Simulation summary

| crystal | symmetry | system | method | result |
|---|---|---|---|---|
| YGa₂AlN₄ | P-42m | - | SevenNet-l3i5 (machine-learned potential) | lowest optical phonon at the zone centre (negative if imaginary) 147.4 cm⁻¹ |
| Bi₃Sb | Pm | - | GGA-PBEsol | lowest optical phonon at the zone centre (negative if imaginary) 23.12 cm⁻¹ |
| GeSiN₂O | Cc | (010) plane strained biaxially by +3%, remaining dimensions unchanged | DFT-LDA | electron effective mass 0.44 electron masses |
| TaMoN₂ | P4/mmm | - | GGA-PBE | density of states within about 0.2 eV of the Fermi level 0.562 states/eV per atom |